Q: What does LAK on r2SCAN geometries give for a Ga atom (with a share of the trapped electrons; neighbours O at 1.88, 1.92 and 1.95 Å; nearest metal Zn at 2.44 Å; 4.25 Å from the defect) at an O vacancy holding one H (charge -1; as H on metal; the missing O was bonded to 2 In and 1 Zn; nearest metals In at 2.0 Å, In at 2.1 Å, Zn at 2.7 Å, Zn at 3.5 Å and In at 3.6 Å) in amorphous InGaZnO4 of low density (5.53 g/cm³) (remark: such values missed their lab check; a learned potential made the glass; it may ionize in a larger cell; metals trap two of the electrons, and in HSE06 such forms are almost never as stable as charge +1)?
A: The quadrupole coupling C_Q of ⁷¹Ga is -26.6 MHz and the field-gradient asymmetry η is 0.63.